{"formula": "(100) Al13Ti5Zr2 surface", "sg": "P4/mmm, no. 123", "xc": "r²SCAN", "surface formation energy [J m-2]": 1.72}
{"formula": "(001) Hf3Hg2Os2 surface", "sg": "I4/mmm, no. 139", "xc": "r²SCAN", "surface formation energy [J m-2]": 0.66}
{"formula": "(111) Ga6PtRb surface", "sg": "P4/mmm, no. 123", "xc": "r²SCAN", "surface formation energy [J m-2]": 0.75}
{"formula": "Nb15VMn15Si", "sg": "R3m", "case": "(10-14) surface, no spin", "xc": "r²SCAN", "surface formation energy [J m-2]": 2.77}